With HSE06 hybrid DFT, we obtain for Br1 Cl1 H2 O2 Pb1 Sr1 (P3m1) (+1.6% axial strain along [112̄0] at fixed cross-section) a mean distance to the nearest neighbour of 1.837 Å, a shortest distance from Pb to its first shell of neighbours of 2.515 Å and a longest distance from Pb to its first shell of neighbours of 2.537 Å. With r2SCAN meta-GGA, we obtain for Cr3 La2 Si1 (P6₃/mmc) (with the lattice vectors of U₂Cr₃Si) a mean distance to the nearest neighbour of 2.630 Å and a mean distance from the La site to its 16 nearest neighbours of 2.981 Å.